First-principles data

| compound | symmetry | case | theory | remark | ω$_{max}$(Γ) [1/cm] |
|---|---|---|---|---|---|
| orthorhombic Na$_{2}$AlI$_{3}$ | Immm, no. 71 | - | PET-MAD-S 1.6 (machine-learned potential) | without LO-TO splitting | 144 |
| orthorhombic BaPtAlSn$_{2}$ | Imm2, no. 44 | - | DFT-PBEsol | without LO-TO splitting | 287 |
| Pt2Ni4Al3Ge3 | I4/mmm | - | DFT-r2SCAN | without LO-TO splitting | 317 |
| trigonal KLiMgTe$_{2}$ | P3m1, no. 156 | - | LDA+U | without LO-TO splitting | 319 |
| WC-type molybdenum mononitride | P-6m2, no. 187 | +0.75% shear deformation between [1-100] and [11-20] | DFT-HSE06 | without LO-TO splitting | 523 |
| monoclinic Ca$_{5}$Te$_{3}$SSe | Cm, no. 8 | - | DFT-HSE06 | without LO-TO splitting | 226 |
| rhombohedral perovskite lanthanum aluminum oxide | - | - | DFT-r2SCAN | without LO-TO splitting | 768 |
| hexagonal WFe$_{5}$ | P-62m, no. 189 | - | DFT-PBEsol | without LO-TO splitting | 303 |
| trigonal MgZn$_{7}$SSe$_{7}$ | P3m1, no. 156 | - | PET-OMAD-S (machine-learned potential) | without LO-TO splitting | 335 |
| hexagonal ZrCuSn | P6$_{3}$mc, no. 186 | (0001) plane strained biaxially by +0.5% | DFT-PBEsol | without LO-TO splitting | 213 |
| Ta2WMo3 | Amm2 | - | PET-MAD-S 1.6 (machine-learned potential) | without LO-TO splitting | 217 |
| Rb3AgO2 | Ibam | - | DFT-PBEsol | without LO-TO splitting | 432 |